Calculated properties

With r2SCAN, we obtain for Aurivillius-phase Bi$_{2}$NbO$_{5}$F in Pca2$_{1}$, #29 a Nb–O nearest-neighbor distance of 1.86 Å, a Nb–F nearest-neighbor distance of 2.19 Å and a Bi–O nearest-neighbor distance of 2.20 Å. With r2SCAN+U, we obtain for TlPuO$_{2}$(CO$_{3}$) in P6$_{3}$/mmc, #194 a C–O nearest-neighbor distance of 1.28 Å, a Pu–O nearest-neighbor distance of 1.80 Å and a Tl–O nearest-neighbor distance of 3.07 Å. With r2SCAN, we obtain for MnPd$_{4}$Al$_{5}$ in P4/mmm, #123 a Pd–Al nearest-neighbor distance of 2.63 Å and a Mn–Al nearest-neighbor distance of 2.67 Å. With r2SCAN, we obtain for LiHg$_{2}$(NO$_{3}$)$_{2}$ in C2/m, #12 a N–O nearest-neighbor distance of 1.23 Å, a Li–O nearest-neighbor distance of 2.08 Å and a NN Hg–Hg separation of 2.75 Å. With r2SCAN, we obtain for AgAlO$_{2}$ in R3m, #160 an Al–O nearest-neighbor distance of 1.90 Å and an Ag–O nearest-neighbor distance of 2.16 Å. With r2SCAN, we obtain for Ca$_{4}$AuGe$_{3}$ in Pmm2, #25 a NN Ge–Ge separation of 2.57 Å, an Au–Ge nearest-neighbor distance of 2.69 Å, a Ca–Ge nearest-neighbor distance of 3.08 Å and a Ca–Au nearest-neighbor distance of 3.09 Å. Calculations on Ca2Mg17 in R-3m with r2SCAN yield a NN Mg–Mg separation of 2.98 Å and a Ca–Mg nearest-neighbor distance of 3.61 Å. Calculations on Ba$_{3}$Ta$_{4}$MoO$_{15}$ in P4/mbm, #127 with r2SCAN+U yield a Ta–O nearest-neighbor distance of 1.89 Å, a Mo–O nearest-neighbor distance of 1.98 Å and a Ba–O nearest-neighbor distance of 2.79 Å. Calculations on C$_{4}$H$_{8}$Cl$_{3}$MnN in Cmc2$_{1}$, #36 with r2SCAN+rVV10 yield a N–H nearest-neighbor distance of 1.03 Å, a H–C nearest-neighbor distance of 1.08 Å, a H–Cl nearest-neighbor distance of 2.35 Å and a Mn–Cl nearest-neighbor distance of 2.51 Å. Calculations on Hf$_{6}$AuBi$_{2}$ in P$\bar{6}$2m, #189 with r2SCAN yield a Hf–Au nearest-neighbor distance of 2.71 Å and a Hf–Bi nearest-neighbor distance of 2.99 Å. With r2SCAN, we obtain for Be3(AsO4)2 in C2/c a Be–O nearest-neighbor distance of 1.56 Å and an As–O nearest-neighbor distance of 1.65 Å. With r2SCAN, we obtain for Ag$_{3}$Bi$_{3}$TiS$_{8}$ in R$\bar{3}$m, #166 a Ti–S nearest-neighbor distance of 2.49 Å, an Ag–S nearest-neighbor distance of 2.73 Å and a Bi–S nearest-neighbor distance of 2.81 Å. Calculations on UAg2CeO2Se2 in #99 with r2SCAN yield a U–O nearest-neighbor distance of 2.34 Å, a Ce–O nearest-neighbor distance of 2.39 Å and an Ag–Se nearest-neighbor distance of 2.79 Å. With r2SCAN, we obtain for MgNi$_{3}$P$_{2}$ in C2/m, #12 a Ni–P nearest-neighbor distance of 2.14 Å, a Mg–P nearest-neighbor distance of 2.69 Å and a Mg–Ni nearest-neighbor distance of 2.73 Å. Calculations on Sc$_{11}$Al$_{2}$Ge$_{8}$ in I4/mmm, #139 with r2SCAN yield a Sc–Ge nearest-neighbor distance of 2.59 Å and a NN Al–Al separation of 2.64 Å. Calculations on SrPd$_{3}$Au$_{2}$ in P6/mmm, #191 with r2SCAN yield a Pd–Au nearest-neighbor distance of 2.75 Å and a Sr–Au nearest-neighbor distance of 3.19 Å. With r2SCAN, we obtain for PdPtGe$_{2}$ in P$\bar{3}$m1, #164 a Pt–Ge nearest-neighbor distance of 2.57 Å and a Pd–Ge nearest-neighbor distance of 2.60 Å. With r2SCAN+rVV10, we obtain for Ba$_{2}$Pd$_{3}$SnSb$_{4}$ in P$\bar{4}$m2, #115 a Pd–Sb nearest-neighbor distance of 2.67 Å, a Sn–Sb nearest-neighbor distance of 2.88 Å and a Ba–Sb nearest-neighbor distance of 3.59 Å. With r2SCAN, we obtain for perovskite ScRhO$_{3}$ a Rh–O nearest-neighbor distance of 2.02 Å and a Sc–O nearest-neighbor distance of 2.08 Å. With r2SCAN, we obtain for Ni$_{4}$Cu$_{3}$Sn in Pmma, #51 a Ni–Cu nearest-neighbor distance of 2.46 Å and a Ni–Sn nearest-neighbor distance of 2.57 Å. Calculations on Ni2Pt6Ge in C2/m with r2SCAN yield a Pt–Ge nearest-neighbor distance of 2.51 Å and a Ni–Pt nearest-neighbor distance of 2.59 Å. With r2SCAN, we obtain for TiSnSe2 in P-6m2 a Ti–Se nearest-neighbor distance of 2.56 Å and a Sn–Se nearest-neighbor distance of 2.93 Å. Calculations on Zr$_{3}$Co$_{2}$Rh in P4/mmm, #123 with r2SCAN yield a Zr–Co nearest-neighbor distance of 2.77 Å and a Zr–Rh nearest-neighbor distance of 2.83 Å. Calculations on MgAg14Ge in Amm2 with r2SCAN yield an Ag–Ge nearest-neighbor distance of 2.88 Å, a NN Ag–Ag separation of 2.89 Å and a Mg–Ag nearest-neighbor distance of 2.90 Å. Calculations on V$_{2}$Cr$_{8}$Fe in C2/m, #12 with r2SCAN yield a NN Cr–Cr separation of 2.51 Å, a Cr–Fe nearest-neighbor distance of 2.55 Å and a V–Cr nearest-neighbor distance of 2.55 Å. With r2SCAN, we obtain for InTiS$_{2}$ in R$\bar{3}$m, #166 a Ti–S nearest-neighbor distance of 2.42 Å and an In–S nearest-neighbor distance of 2.87 Å. With r2SCAN, we obtain for Ca2Pt4Sn3Bi in P-4m2 a Pt–Sn nearest-neighbor distance of 2.59 Å, a Pt–Bi nearest-neighbor distance of 2.75 Å and a Ca–Pt nearest-neighbor distance of 3.40 Å. Calculations on C$_{12}$H$_{10}$O$_{4}$S$_{2}$ in P$\bar{1}$, #2 with r2SCAN+rVV10 yield a C–H nearest-neighbor distance of 1.08 Å, a C–O nearest-neighbor distance of 1.22 Å, a NN C–C separation of 1.38 Å and a C–S nearest-neighbor distance of 1.72 Å. With r2SCAN+rVV10, we obtain for C$_{4}$H$_{2}$O$_{4}$N$_{2}$ in P2$_{1}$/c, #14 a H–N nearest-neighbor distance of 1.03 Å and a C–O nearest-neighbor distance of 1.21 Å. With r2SCAN+rVV10, we obtain for ordered Rb$_{0.5}$Na$_{0.5}$ZnBr$_{3}$ in C2/c, #15 a Zn–Br nearest-neighbor distance of 2.32 Å, a Na–Br nearest-neighbor distance of 2.83 Å and a Rb–Br nearest-neighbor distance of 3.41 Å. Calculations on Li$_{2}$BiInSe$_{4}$ in P2/m, #10 with r2SCAN yield a Li–Se nearest-neighbor distance of 2.77 Å, an In–Se nearest-neighbor distance of 2.80 Å and a Bi–Se nearest-neighbor distance of 2.91 Å. Calculations on Mn$_{3}$O$_{2}$F$_{6}$ in P$\bar{1}$, #2 with r2SCAN+U yield a Mn–F nearest-neighbor distance of 1.82 Å and a Mn–O nearest-neighbor distance of 1.85 Å.